We ran DFT (r2SCAN) on trigonal CaMn2Sb2 (P-3m1) and found that its m_e* is 0.90 m_0.
When tetragonal Li2ZnO2 (P4_2/nmc) is calculated with DFT (r2SCAN), the m_e* is 0.43 m_0.
When Dion–Jacobson CsBa2Nb3O10 is calculated with DFT (r2SCAN), the m_e* is 0.46 m_0.
We ran r2SCAN+D4 on beta-PtI2 (P21/c) and found that its m_e* is 0.81 m_0.
When tetragonal TlFeS2 (P4_2/mmc) is calculated with r2SCAN+rVV10, the m_e* is 1.32 m_0.
We ran DFT (r2SCAN) on rhombohedral GaAl3O6 (R3) and found that its m_e* is 0.41 m_0.
When MoP2Se2 (P63/mmc) is calculated with r2SCAN+D4, the m_e* is 0.40 m_0.
We ran r2SCAN+rVV10 on orthorhombic CsSnBr3 and found that its m_e* is 0.30 m_0.